With DFT-r2SCAN, we obtain for U2ReSi3 in No. 194 a CIELAB lightness of 78, a CIELAB red-green coordinate a* of 0.00, a b* coordinate in CIELAB colour space of 2 and a C* of 2.
With DFT-r2SCAN, we obtain for MgAgIn2 in No. 166 a CIELAB lightness of 92, a CIELAB red-green coordinate a* of 2, a b* coordinate in CIELAB colour space of -1 and a C* of 2.